wurtzite AlN, aluminum-site carbon, charge 0, spin 1/2, about Cs symmetry, nucleus: Al with 4 N at 1.87 to 1.94 Å, 2.62 Å from the atom with the most spin, mean of 2 alike
functional: DFT-HSE06
²⁷Al C_Q: 3.93 MHz
asymmetry of the EFG tensor: 0.55
net spin within the atom's Voronoi cell: 0.028 electrons
s-orbital spin population in the atom's PAW sphere: 0.004 electrons
atomic p spin population ρ_p (PAW sphere): 0.004 electrons
d contribution to the site's PAW-sphere spin magnetisation: 0.006 electrons